Computed values

amorphous 1:4:1 indium-gallium-zinc oxide, Zn atom (bonded to 4 O; to 5 O without the defect; 3.74 Å from the defect) at an O vacancy (charge +2; the missing O was bonded to 2 Ga and 1 Zn; nearest metals Ga at 2.0 Å, Ga at 2.3 Å, Ga at 2.6 Å, Zn at 2.7 Å and In at 3.4 Å) | LAK on r2SCAN geometries (remark: such values missed their lab check; a learned potential made the glass; includes a lasting rearrangement of the glass) | quadrupole coupling C_Q of ⁶⁷Zn: 20.8 MHz
clean GaAs(110) slab, surface Ga atom (bonded to 3 As, and to Cl of the adsorbate; 0.3 Å below the adsorbate-free surface's top heavy atom) beside reacted Si2Cl6 (split into Cl5Si2 (on As) and Cl (on Ga)), θ = 0.74 nm⁻² | PBEsol ΔSCF on r2SCAN+rVV10 geometries (remark: its lab check passed, but had no case like this; other products may be lower) | core-level Ga 2p3/2 binding-energy shift (relative to the substrate's own line): 0.14 eV
third intermediate in the aqueous cleavage of the Si-Si bond of SiH(OH)2-SiH3 (a cluster model of silicon) by water (helped by NH3), 3 further explicit waters, etchant at 1 mol/L, associative path; at this point: with the bond broken and a new group on the center | ωB97M-V/SMD//B3LYP-D4 | intrinsic atomic orbital charge on the central Si: 1.67 e | intrinsic atomic orbital charge on the leaving Si: -0.25 e
the reactant complex of the gas-phase protolysis Mo((CH3)3CN)2(N(CH3)2)2 + CH3CH(CH3)OH → Mo(CH3CH(CH3)O)((CH3)3CN)2(N(CH3)2) + HN(CH3)2, singlet | PBE0-D3(BJ)//ωB97X-D3(BJ) (remark: not checked against measurements) | enthalpy at 298 K relative to the separated reactants: -32.8 kJ/mol